Computed values

| crystal | symmetry | case | functional | net magnetic moment of the simulation cell (spin only) [μB] | largest atomic spin magnetic moment [μB] |
|---|---|---|---|---|---|
| Na2Cu2TeO6 | C2/m | Ta substituting for Te, 1 in 4 | DFT-PBEsol | 1 | 0.541 |